amorphous HfO2 bearing 6.7 fluorine atoms per square nanometer, As atom (bonded to 3 H, and to Hf of the surface) of intact adsorbed AsH3, coverage 0.84 per nm² by r2SCAN ΔSCF on r2SCAN+rVV10 geometries (remark: its lab check passed, but had no case like this; one small patch, and a learned potential made the glass; the surface is metastable, as it has a lower form; its calibration, in a metal, may not carry over; a bond of the surface opens) -> As 3d5/2 core ionization energy (relative to the vacuum level of the surface with no adsorbate, calibrated using one experimental peak) 49.05 eV